DFT results

Crystal, Space group, System, Functional, Remark, Result
"H₂S on the bare CoSi₂(111) surface, terminated by a complete Si-Co-Si trilayer", -, "intact molecule, surface coverage 0.91 nm^-2", vdW-DF2, "not checked against measurements; at best metastable, as a reacted form is lower in r2SCAN+rVV10", "energy of adsorption, negative when adsorption is favorable -0.13 eV"
rearranged configuration of a-Ta₂O₅ with surface OH after HF adsorption at 6.3 molecules/nm², -, surface area of 1.27 nm² per cell, r2SCAN+rVV10, "a rebuilt layer, which a real surface needn't reach; one patch of a glass that a learned potential made", "modification-induced vacuum level shift, measured against the potential deep inside the slab 1.12 eV"
reaction RhCl(OH)(g) + e⁻ → RhCl(g) + OH⁺(g) + 2e⁻, -, -, CCSD(T)//ωB97X-D3(BJ), not checked against measurements, minimum energy thermochemically required for the reaction at 0 K 16.00 eV
hydrogen interstitial in melt-quenched amorphous InGaZnO₄ (3 K/ps), -, "168-atom model no. 6, E_F = E_CBM, chemical potential from ½H₂", HSE, a learned potential made the glass; not checked against measurements, "formation energy E^f[X^q] of the lowest-energy site, q = +1 -1.21 eV; lowest formation energy over sites at charge -1, considering only hydride configurations at -1 0.84 eV; most-stable-site formation energy (charge -1, OH plus two adjacent trapped electrons) 0.18 eV"
adsorbate-free Si₀.₅Ge₀.₅(100) with p(2×2) dimer buckling, -, "recoil ejection of Ge from the surface, kick along the outward normal to the Ge atom, which has 2 Ge-Ge and 1 Ge-Si bonds to the surface and is outermost, 1.22 nm² cell at 0 K, one trajectory after a recoil of 7.518 eV", r2SCAN molecular dynamics, -, Ge restoring force (t = 13.26 fs) 2.60 eV/Å; Ge restoring force (t = 24.39 fs) 3.21 eV/Å; Ge restoring force (t = 39.78 fs) 2.65 eV/Å; Ge restoring force (t = 58.18 fs) 1.74 eV/Å; Ge restoring force (t = 75.94 fs) 1.33 eV/Å; Ge restoring force (t = 99.55 fs) 1.09 eV/Å
the gas-phase ion-pair formation e⁻ + SF3Cl → SF2Cl⁺ + F⁻ + e⁻, -, -, CCSD(T)//ωB97X-D3(BJ), not checked against measurements, minimum energy thermochemically required for the reaction at 0 K 8.47 eV
acid dissociation [VO(OH)₂(H₂O)₂] ⇌ [VO(OH)₃(H₂O)]⁻ + H⁺ in water, -, -, r2SCAN-D4/SMD//B3LYP-D4 with 12 explicit outer waters, the same calculation in ωB97M-V/SMD missed its lab check; the method's mean absolute error on like measurements is 2.6 log units, acidity constant pK_a at 25 °C 4.7
carbon adatom on a free-standing trigonal-prismatic (2H) WSe₂ monolayer, -, -, rev-vdW-DF2, the same atoms are lower as another defect; not checked against measurements, binding energy of the free neutral atom to the sheet (positive if bound) 1.85 eV
the reaction Mo(N(CH3)2)N* + H* → MoN* + HN(CH3)2* on Mo/N-terminated β-Mo2N(001), -, -, rev-vdW-DF2, this method puts whole depositions too far uphill, ΔE_rxn (species adsorbed separately) 0.82 eV
reaction Ru(acac)3* → Ru(acac)2* + acac* on Al-terminated RuAl(100) precovered with 1.2 acac per nm², -, "1.61 nm² cell, acac: acetylacetonate", harmonic transition-state theory on rev-vdW-DF2, "this method missed its lab check on clean surfaces' barriers; the path may rise further; only an estimate, as no saddle converged; may be too fast, as any rise to the separated fragments isn't counted", base-10 logarithm of the forward reaction rate constant in s⁻¹ at 200 °C 11.9; base-10 logarithm of the forward reaction rate constant in s⁻¹ at 300 °C 12.0; base-10 logarithm of the forward reaction rate constant in s⁻¹ at 400 °C 12.0
gaseous Ti(SiCl3)Cl3⁻, -, "doublet, anion of: trichloro(trichlorosilyl)titanium", ωB97X-D3(BJ), -, minimum Hirshfeld spin population on a terminal Cl atom bonded to the central Ti 0.00; maximum integrated Hirshfeld spin density on one terminal Cl atom directly bound to the central Ti 0.04
Ru, P63/mmc, "Al-H pair (Al on Ru's site and interstitial H), 96-site supercell, 4.28 Å apart, sharing 1 host neighbour, H beside 6 Ru", PBEsol on rescaled r2SCAN geometries, not checked against measurements, binding energy E_b (positive values indicate an attractive interaction) -0.006 eV
transition state in the aqueous cleavage of the Ge-H bond of GeH(GeH3)2-H (a cluster model of germanium) by water, -, "4 further explicit waters, in pure water, direct path with no adduct; at this point: Ge-O forms, Ge-H breaks and 5 H transfers", B3LYP-D4/C-PCM, -, length of the Ge–H bond to the leaving group 1.792 Å; imaginary frequency (absolute value) 367 1/cm; length of the partially formed Ge-O bond 2.103 Å; attack angle relative to the bond to the leaving group 177 degrees
the gas-phase reaction Al(CH3)2Cp → Al(CH3) + cyclo[CH(CH3)CHCHCHCH], -, -, CCSD(T)//PBE0-D3(BJ), not checked against measurements, enthalpy of reaction at 298 K 216.1 kJ mol⁻¹
monoclinic gallium sesquioxide, -, "Cd_Ga, charge -1, on the Ga site with 6 O at 1.94 to 2.07 Å, atom: O with 2 Ga at 1.80 Å and 1 Cd at 2.14 Å, 2.1 Å from the defect", PBEsol ΔSCF on r2SCAN geometries, such values missed their lab check, O 1s XPS chemical shift vs. the equivalent site in the defect-free crystal -0.91 eV; O 1s BE shift referenced to the mean over O sites in the pristine host -0.80 eV
gaseous SnMe3I, -, name: iodotrimethyltin, ωB97X-D3(BJ), -, center–ligand internuclear distance R(Sn–C) 2.123 Å; r(Sn-I) 2.664 Å; C–Sn–C angle 113 degrees; θ_C-Sn-I 106 degrees